Task: estimate the TASK result for an O dangling bond (backed by one Si) near the interface of SiO2 on Si(001) (model 2) (3.8 Å into the amorphous SiO2 from interface 2) (remark: one site in one model; shallow levels aren't counted; its depth differs with its charge).
Answer: thermodynamically stable charge state across the entire band gap of Si -1 e

Task: estimate the hybrid DFT (HSE06) result for a Si dangling bond (backed by two N and one O) with P in place of the Si near the interface of Si4O5N2 on Si(001) (within non-crystalline Si4O5N2, 1.9 Å from interface no. 1) (remark: one site in one model; shallow levels aren't counted).
Answer: thermodynamically stable charge state across the entire band gap of Si 0.00 e

Task: estimate the hybrid DFT (HSE06) result for a Si dangling bond (backed by two Si and one O) with added O near the interface of HfO2 on Si(001) (0.5 Å into the Si from interface 1, the upper (001) face of Si against HfO2) (remark: one site in one model; shallow levels aren't counted; a lower structure may be missing; the passivant also bonds to other atoms).
Answer: thermodynamically stable charge state across the entire band gap of Si -1 e